Calculated properties

Crystal, Space group, Case, Theory, Remark, Result
CaGe₂In₂, "P3̄m1, #164", -, HSE06, -, computed band gap 0.00 eV
Al₂As₃In, "Pmn2₁, #31", -, PBEsol, -, bulk elastic modulus 66 GPa
Ag₂I₄Se, "I4/m, #87", -, WC, -, m_e* 0.52 m₀
Ba₂O₆TiZr, "Fm3̄m, #225", -0.75% uniaxial strain along [111], r2SCAN, -, "min. optical phonon freq. at Γ (imag. as negative) 119.9 cm⁻¹; orientationally averaged electronic relative permittivity ε_r,∞ 5.126; static refractive index n(0) averaged over directions 2.264; signed birefringence (n_ε − n_ω) -0.006"
BrClF₈Li₂, "P4̄, #81", -, r2SCAN, -, m_e* 3.92 m₀
SiSn, "Fmmm, #69", +0.8% biaxial strain in the (010) plane, TM, -, atomic volume 28.1 Å^3/atom
Ga₂NbTa₂, "P4/mbm, #127", -, PET-OMAD-S (machine-learned potential), -, bulk elastic modulus 178 GPa
Ga₂Ta, "P4/mmm, #123", -, r2SCAN, -, "density of states within about 0.4 eV of the Fermi energy 0.445 states/eV per atom; Drude plasma energy ħω_p averaged over directions 4.769 eV; ħω_p,ab 3.584 eV; free-carrier plasma energy in the c direction 6.523 eV; orientationally averaged ρλ figure of merit 14.54 10⁻¹⁶ Ω m²; in-plane ρλ product 22.67 10⁻¹⁶ Ω m²"
stannite Cu₂GeSe₄Zn, "I4̄2m, #121", -, PET-OMAD-S (machine-learned potential), without LO-TO splitting, highest optical phonon frequency at Γ 258 cm⁻¹
As₄La₃Y, "Cmmm, #65", on the lattice of La3YSb4, optB88-vdW, doubtful: the gap is so narrow that the bands may be crossed or inverted, computed smallest direct gap 0.056 eV
AlCu₂O₄Sc, "R3̄m, #166", 2 + 2 superlattice, PBEsol, -, atomic volume 11.3 Å^3/atom
GeSc₂Se, "R3̄m, #166", -, HSE12, -, density of states within about 0.2 eV of the Fermi energy 0.098 states/eV per atom
Ba4Zr3PbO12, Im-3m, -, GW (G0W0@HSE06), -, computed smallest direct gap 4.265 eV
Hg₃SeTe₂, "P4̄m2, #115", -, r2SCAN, -, ρ_calc 7.740 g/cm³; mean nearest-neighbour distance 2.772 Å; cell parameter a 4.570 Å; c 19.23 Å; ⟨d⟩ from the Hg site to its 4 NNs 2.792 Å
K₂SSnTe₂, "P3m1, #156", -, PBEsol, without LO-TO splitting, highest optical phonon frequency at Γ 219 cm⁻¹
ClLaTe, "P4/nmm, #129", -, PBEsol, -, min. optical phonon freq. at Γ (imag. as negative) 60.94 cm⁻¹; isotropic average of the lattice thermal conductivity tensor at 300 K 4.012 W m⁻¹ K⁻¹; basal-plane (⊥ c) lattice thermal conductivity at T = 300 K 4.368 W m⁻¹ K⁻¹; c-axis lattice thermal conductivity at 300 K 3.299 W m⁻¹ K⁻¹; lattice thermal conductivity (κ_xx + κ_yy + κ_zz)/3 at 300 K with one isotope per element 4.088 W m⁻¹ K⁻¹
Lu3Pd6Ag2Au, C2/m, -, HSE06, -, formation energy from the elements -0.91 eV per atom
IrRu, "P4/mmm, #123", -, rSCAN, doubtful: it includes the strain energy of another functional's geometry, formation energy from the elements -0.03 eV per atom
Al₂Se₄Te, "I4/m, #87", -, PBEsol+D3(BJ), -, polycrystalline shear modulus in the Voigt-Reuss-Hill approximation 28.41 GPa; isotropic Young's modulus in the Voigt–Reuss–Hill (VRH) scheme 67.29 GPa; C11 74.22 GPa; C12 6.86 GPa; C13 14.77 GPa; C33 104.9 GPa
Al₂WZn, "I4/mmm, #139", -, r2SCAN, -, density of states within about 0.2 eV of the Fermi energy 0.067 states/eV per atom
Co₄GeSi, "P4/mmm, #123", -, HISS, -, computed band gap 0.00 eV
InRu₂Sn, "P4/mmm, #123", -, LDA, -, density of states within about 0.2 eV of the Fermi energy 0.492 states/eV per atom
Sr8Pt2PdAu, P-1, -, PBEsol, -, mean interatomic distance between gold and its 6 nearest neighbouring atoms 3.063 Å
Ba₂CoCu₂Ir₃, "Pm, #6", -, r2SCAN, -, computed band gap 0.00 eV